Simulation summary

Within r2SCAN, cubic Zr$_{2}$C (0 0 1) (7.0 Å thick layer) is found to have a work function φ of 3.5 eV.
An isolated sheet of TaPtS$_{2}$Se$_{2}$ [Cm] (4-layer) was studied in r2SCAN (remark: doubtful), where its work function φ equals 4.8 eV.
Within r2SCAN, Ti$_{2}$Ta$_{2}$Zn (1 0 0) [Fmmm] (5.2 Å thick layer) is found to have a work function φ of 3.7 eV.
Within HSE06, V$_{3}$W (1 1 0) [Fm$\bar{3}$m] (4.3 Å thick layer) is found to have a work function φ of 4.8 eV.
Within HSE06, Pt$_{3}$Au$_{2}$Cu$_{4}$ (1 0 0) [C2/m] (8.0 Å thick layer) is found to have a work function φ of 4.8 eV.
Au$_{2}$ZnAl$_{2}$ (0 1 0) [Pmmn] (8.7 Å thick layer) was studied in vdW-DF-cx, where its work function φ equals 4.6 eV.
Within r²SCAN+rVV10, Mn$_{2}$Fe (0 0 1) [C2/c] (9.8 Å thick layer) is found to have a work function φ of 5.1 eV.
A neutral Mo vacancy (site 1 of 2) in a sheet of TaMo2S6 (27-atom cell) was studied in HSE06, where its work function φ equals 6.1 eV.
A film, in (11$\bar{2}$0) orientation, of PtFeO$_{2}$ (film thickness ~8 Å, plane indexed on the ordered lattice) was studied in vdW-DF2, where its work function φ equals 4.7 eV.
Within vdW-DF2, Sc$_{4}$Au$_{2}$AgGa (11$\bar{2}$0) [R$\bar{3}$m] (4.7 Å thick layer) is found to have a work function φ of 4.1 eV.
Within r2SCAN, a film, in (11$\bar{2}$0) orientation, of Sc$_{2}$Ag$_{2}$C (film thickness ~10 Å, plane indexed on the ordered lattice) is found to have a work function φ of 3.0 eV.
Within PBEsol, a (100) film of Pd2Au3In2 (about 9 Å thick (on the ordered crystal's own axes), with Sn for the outermost Pd) is found to have a work function φ of 4.3 eV.
Within HSE06, LaPdCuSn$_{2}$ (1 0 0) [P4/nmm] (9.0 Å thick layer) is found to have a work function φ of 4.2 eV.
GdPt$_{2}$Si$_{2}$ (1 0 0) [P4/nmm] (4.2 Å thick layer) was studied in r2SCAN, where its work function φ equals 4.3 eV.
TaRh$_{3}$ (0001) [P6$_{3}$/mmc] (11.0 Å thick layer) was studied in r2SCAN, where its work function φ equals 4.9 eV.
Within WC, Rh$_{3}$Ga$_{2}$Al$_{2}$ (0001) [R$\bar{3}$m] (13.5 Å thick layer) is found to have a work function φ of 4.7 eV.
Within PBEsol, anti-B-sesquioxide-type Mg$_{3}$N$_{2}$ (0 0 1) (10.6 Å thick layer) is found to have a work function φ of 3.6 eV.
Within HSE06, a film, in (001) orientation, of YS (thickness ≈ 11 Å, Lu substituted for the outermost Y) (remark: doubtful: this k-mesh is coarse for a metal) is found to have a work function φ of 2.1 eV.
TaCo$_{2}$B$_{4}$ (0 0 1) [Immm] (6.2 Å thick layer) was studied in HISS, where its work function φ equals 5.6 eV.
Within PBEsol, the (110) surface of HfZrCSi [P4/mmm] (5.0 Å film) is found to have a work function φ of 4.8 eV.
Within LDA, the (010) surface of SrMg5In6 [Cmmm] (14.2 Å film) is found to have a work function φ of 3.7 eV.
YScCu (1 0 0) [P4/nmm] (11.1 Å thick layer) was studied in HSE06, where its work function φ equals 2.7 eV.
Within r2SCAN, Pt$_{2}$CuAl (1 0 0) [I4/mmm] (9.9 Å thick layer) is found to have a work function φ of 4.9 eV.
Within BEEF-vdW, Mg$_{8}$AuAl$_{2}$ (0 0 1) [Immm] (7.1 Å thick layer) is found to have a work function φ of 4.1 eV.